First-principles data

[HSE] baddeleyite-type HfO2, defect pair of a Hf monovacancy and an O monovacancy, ground-state structure at each charge state q (remark: not checked against measurements): relaxation volume at charge -2, Fermi level at the top of the valence band = 4.3 Å³, relaxation volume for q = -2, EF at the CBM = 4.2 Å³, sensitivity of the defect formation energy to biaxial tensile strain in the (001) plane, charge state -2, electron chemical potential at the VBM = -136 meV/%, ∂E_form/∂ε for [100] uniaxial loading with free lateral relaxation, tensile strain positive, charge -2, Fermi energy at the VBM = -98 meV/%
[transition-state theory on rev-vdW-DF2//r2SCAN+rVV10] methylated amorphous SiO2 (a model of SiOCH), with 2.8 Si-CH3 and 1.4 OH per nm², bis(cyclopentadienyl)ruthenium adsorbed, 1.45 nm² cell (remark: not checked against measurements; one patch of a glass that a learned potential made; the slab may have a lower form): Arrhenius activation energy for molecular desorption (250 °C) = 0.53 eV, log10 of the rate constant for non-dissociative desorption in s⁻¹ at 150 °C = 10.1, log10 of the rate constant for non-dissociative desorption in s⁻¹ at 250 °C = 11.4, log10 of the rate constant for non-dissociative desorption in s⁻¹ at 350 °C = 12.2, log10 of the rate constant for non-dissociative desorption in s⁻¹ at 450 °C = 12.7